YScO3 (Imma), at 5 GPa / DFT (PBEsol) / min. optical phonon freq. at Γ (imag. as negative): -114.0 cm⁻¹ / relative permittivity εr (electronic contribution, averaged over directions): 4.781 / long-wavelength refractive index n∞ averaged over polarisation directions: 2.187
Ni-Au-Cu compound NiAuCu₂ (R3m) / hybrid DFT (HSE06) (remark: doubtful) / V/N: 14 Å³/atom
Bi₂Ti₄O₁₁ (bismuth tetratitanate) (C2/m), -0.5% uniaxial strain parallel to [010] / hybrid DFT (HSE06) / theoretical band gap Eg: 3.6 eV; vs experimental value: unstrained Bi2Ti4O11 (monoclinic, C2/c): optical gap 3.24 eV (powder, UV-Vis diffuse reflectance)
ordered SrGa₁.₅Al₂.₅ (P4̄m2) / DFT (r2SCAN) / V/N: 21 Å³/atom
Ti-Zn-Ga compound Ti₃Zn₂Ga (P4/mmm), -1.5% isotropic strain within the (001) plane / PET-OMat-S (machine-learned potential) / V/N: 15 Å³/atom
Al₂Se₅ (aluminum selenide) (I4/m) / DFT (PBEsol) / elastic constant C44: 19.99 GPa / highest Gamma-point phonon wavenumber of the calculated cell: 399.4 cm⁻¹ / Poisson's ratio (Voigt–Reuss–Hill average): 0.158 / polycrystalline P-wave velocity: 3.617 km/s / aggregate shear-wave velocity VS: 2.305 km/s / θD from the mean sound velocity: 262.8 K
Sr-Zr-Au compound SrZrAu₂ (P4/mmm), constrained to the SrZrPd₂ lattice / DFT (r2SCAN) / theoretical band gap Eg: 0.0 eV
Mg-Zr-Rh compound MgZrRh (P4/nmm) / MACE-MPA-0 (machine-learned potential) / V/N: 18 Å³/atom